* Y₄ScSiTe₅ [#12]: rev-vdW-DF2 (remark: doubtful: it includes the strain energy of another functional's geometry) energy relative to the composition-weighted average of Sc₅SiTe₅ and Y₅SiTe₅ in their C2/m forms 21.61 meV per atom